Simulation summary

Li$_{3}$Zr$_{2}$Ir$_{4}$Te$_{12}$ (P2/m), scheme: MBD-FI, parts: layers
functional: HSE06+TS (on r2SCAN+D4's structures)
remark: unreliable with an alkali metal
HSE06 exfoliation energy E$_{exf}$ with TS dispersion correction: 42.8 meV/Å^2

Ge$_{3}$As$_{2}$Te$_{6}$ (P6$_{3}$mc), scheme: MBD-FI, parts: layers
functional: HSE06+TS
HSE06 exfoliation energy E$_{exf}$ with TS dispersion correction: 16.7 meV/Å^2

Tl$_{2}$CaSe$_{2}$ (R$\bar{3}$m), scheme: MBD-FI, parts: layers
functional: HSE06+TS
HSE06 exfoliation energy E$_{exf}$ with TS dispersion correction: 30.0 meV/Å^2

V$_{7}$CH$_{3}$Se$_{14}$ (P3), scheme: MBD-FI, parts: layers
functional: HSE06+TS (on r2SCAN+rVV10's structures)
HSE06 exfoliation energy E$_{exf}$ with TS dispersion correction: 21.3 meV/Å^2

chalcostibite copper antimony disulphide, scheme: MBD-FI, parts: layers
functional: HSE06+TS (on r2SCAN+D4's structures)
HSE06 exfoliation energy E$_{exf}$ with TS dispersion correction: 49.4 meV/Å^2

PdAlTe$_{2}$ (P$\bar{3}$m1), scheme: MBD-FI, parts: layers
functional: HSE06+TS (on r2SCAN+rVV10's structures, with its gain from restacking)
HSE06 exfoliation energy E$_{exf}$ with TS dispersion correction: 19.5 meV/Å^2